Calculated properties

| Compound | Symmetry | Theory | Mean atomic volume [Å³/atom] |
|---|---|---|---|
| Mn5Al6 | Immm, No. 71 | MACE-MPA-0 (machine-learned potential) | 14 |